When As substituting for Nb in InNbO4 (space group P2/c) (1 in 4) is calculated with vdW-DF3-opt2, the energy of substitution is 6.13 eV.
When a substitutional Mg impurity at the Ag site in monoclinic NaY2AgSe4 (space group P2/m, #10) (1 in 4) is calculated with hybrid DFT (HSE06) (remark: doubtful: it includes the strain energy of another functional's geometry), the energy of substitution is -0.68 eV.
When Pb substituting for Al in Ta5AlSi2 (space group Fmmm) (1 in 4) is calculated with hybrid DFT (HSE06), the energy of substitution is 2.14 eV.
We ran r²SCAN+D3(BJ)-ATM on a substitutional Ge impurity at the Ga site in tetragonal In3Ga2N5 (space group I-4m2, #119) (1 in 10) and found that its energy of substitution is 1.09 eV.